With HSE06, we obtain for Al on Zr's site next to Ta on Zr's site in monoclinic ZrO2 (space group P21/c) (charge -1, spin 1/2, about C1 symmetry, nucleus: Zr with 7 O at 2.06 to 2.34 Å, 3.24 Å from the atom with the most spin) (remark: hardly checked against measurements for such a metal; the isotropic part lacks core polarization) a ⁹¹Zr dipolar hyperfine term T (A∥ = a_iso + 2T) of 2.08 MHz.